Calculations on tetragonal Al2CuLaNi (space group P4/nmm, #129) with DFT-r2SCAN yield a Cu 3d orbital occupancy per atom of 9.7, a band center ε_3d − EF of occupied Cu states of -3.33 eV, an Al 3p orbital occupancy per atom of 2.3 and a band center ε_3p − EF of occupied Al states of -2.52 eV.
Calculations on tetragonal AgAl4Pd3Y2 (space group P-4m2, #115) with DFT-r2SCAN yield an Y 4d orbital occupancy per atom of 1.9, a band center ε_4d − EF of occupied Y states of -2.12 eV, a Pd 4d orbital occupancy per atom of 9.3, a band center ε_4d − EF of occupied Pd states of -3.70 eV, an Ag 4d orbital occupancy per atom of 9.7 and a band center ε_4d − EF of occupied Ag states of -5.70 eV.
Calculations on Ca2CuZn4Ga3 (space group P-4m2) with DFT-r2SCAN yield a Cu 3d orbital occupancy per atom of 9.8, a band center ε_3d − EF of occupied Cu states of -2.94 eV, a Zn 3d orbital occupancy per atom of 10, a band center ε_3d − EF of occupied Zn states of -7.49 eV, a Ga 4s orbital occupancy per atom of 1.6 and a band center ε_4s − EF of occupied Ga states of -6.43 eV.
With DFT-r2SCAN, we obtain for orthorhombic FrGaO2 (space group Ima2, #46) a Ga 4s orbital occupancy per atom of 0.5, a barycentre of the filled part of the Ga 4s band referenced to the valence band edge Ev of -5.42 eV, a Ga 4p orbital occupancy per atom of 0.9, a barycentre of the filled part of the Ga 4p band referenced to the valence band edge Ev of -3.25 eV, an O 2p orbital occupancy per atom of 5.1 and a barycentre of the filled part of the O 2p band referenced to the valence band edge Ev of -1.31 eV.
Calculations on Fe3Ni (space group I4/mmm) with DFT-r2SCAN yield a Fe 3d orbital occupancy per atom of 6.7, a band center ε_3d − EF of occupied Fe states of -2.88 eV, a Ni 3d orbital occupancy per atom of 8.8 and a band center ε_3d − EF of occupied Ni states of -2.45 eV.
With r2SCAN+rVV10, we obtain for orthorhombic Nb2TaTe8W (space group Imm2, #44) a Te 5s orbital occupancy per atom of 1.8, a band center ε_5s − EF of occupied Te states of -11.28 eV, a Te 5p orbital occupancy per atom of 4.2 and a band center ε_5p − EF of occupied Te states of -2.95 eV.
Calculations on cubic CoFeMnSb (space group F-43m, #216) with DFT-r2SCAN yield a Mn 3d orbital occupancy per atom of 5.8, a band center ε_3d − EF of occupied Mn states of -2.37 eV, a Fe 3d orbital occupancy per atom of 7.2, a band center ε_3d − EF of occupied Fe states of -1.46 eV, a Co 3d orbital occupancy per atom of 8.1 and a band center ε_3d − EF of occupied Co states of -1.83 eV.
Calculations on C6H2CaO4S (space group Pbcm) with r2SCAN+rVV10 yield a H 1s orbital occupancy per atom of 0.7, a barycentre of the filled part of the H 1s band referenced to the valence band edge Ev of -5.80 eV, a C 2p orbital occupancy per atom of 2.4, a barycentre of the filled part of the C 2p band referenced to the valence band edge Ev of -4.80 eV, an O 2p orbital occupancy per atom of 4.8 and a barycentre of the filled part of the O 2p band referenced to the valence band edge Ev of -3.18 eV.
Calculations on triclinic AsNi2O6Zn (space group P1, #1) with r2SCAN+U yield an As 4p orbital occupancy per atom of 1.1, a barycentre of the filled part of the As 4p band referenced to the valence band edge Ev of -6.08 eV, an O 2p orbital occupancy per atom of 5.1 and a barycentre of the filled part of the O 2p band referenced to the valence band edge Ev of -3.54 eV.
Calculations on orthorhombic ClLa4O8P (space group Pmn2_1, #31) with DFT-r2SCAN yield an O 2p orbital occupancy per atom of 4.8, a barycentre of the filled part of the O 2p band referenced to the valence band edge Ev of -1.75 eV, a Cl 3p orbital occupancy per atom of 5.5 and a barycentre of the filled part of the Cl 3p band referenced to the valence band edge Ev of -1.55 eV.
Calculations on K3CaZn2F9 (space group P-3m1) with DFT-r2SCAN yield a K 3p orbital occupancy per atom of 6.0, a barycentre of the filled part of the K 3p band referenced to the valence band edge Ev of -10.86 eV, a Zn 3d orbital occupancy per atom of 10, a barycentre of the filled part of the Zn 3d band referenced to the valence band edge Ev of -2.84 eV, a F 2p orbital occupancy per atom of 5.8 and a barycentre of the filled part of the F 2p band referenced to the valence band edge Ev of -2.31 eV.
With DFT-r2SCAN, we obtain for Rh3Bi2Se2 (space group C2/m) a Se 4p orbital occupancy per atom of 4.3 and a band center ε_4p − EF of occupied Se states of -4.07 eV.
With r2SCAN+rVV10, we obtain for rhombohedral PdTeY2 (space group R-3m, #166) an Y 4d orbital occupancy per atom of 1.9, a band center ε_4d − EF of occupied Y states of -2.58 eV, a Pd 4d orbital occupancy per atom of 9.3, a band center ε_4d − EF of occupied Pd states of -3.69 eV, a Te 5s orbital occupancy per atom of 1.7 and a band center ε_5s − EF of occupied Te states of -12.05 eV.
With DFT-r2SCAN, we obtain for Sn2OF5 (space group C2/m) a Sn 5s orbital occupancy per atom of 0.9, a barycentre of the filled part of the Sn 5s band referenced to the valence band edge Ev of -5.05 eV, a Sn 5p orbital occupancy per atom of 0.7, a barycentre of the filled part of the Sn 5p band referenced to the valence band edge Ev of -5.03 eV, an O 2p orbital occupancy per atom of 5.0 and a barycentre of the filled part of the O 2p band referenced to the valence band edge Ev of -3.30 eV.
With DFT-r2SCAN, we obtain for monoclinic AgEuO8W2 (space group C2/m, #12) a W 5d orbital occupancy per atom of 3.1, a barycentre of the filled part of the W 5d band referenced to the valence band edge Ev of -4.56 eV, an O 2p orbital occupancy per atom of 4.8 and a barycentre of the filled part of the O 2p band referenced to the valence band edge Ev of -2.87 eV.
Calculations on orthorhombic Ba5O4S8V2 (space group Cmce, #64) with DFT-r2SCAN yield a S 3p orbital occupancy per atom of 4.8 and a barycentre of the filled part of the S 3p band referenced to the valence band edge Ev of -2.33 eV.